Calculated properties

r2SCAN+rVV10 gives initially bare tetragonal SrTiO3(001), TiO2-ended, after adsorbing 2.5 HBr per nm² (1.21 nm² cell) (remark: a rebuilt layer, which a real surface needn't reach; from a provisional projection) a mean ICOHP of the intact back bonds to Sr, Ti before the modification (surface O bonded to 1 H of the added atoms) of -2.66 eV and a mean ICOHP of the intact back bonds to Sr, Ti after the modification (surface O bonded to 1 H of the added atoms) of -1.55 eV.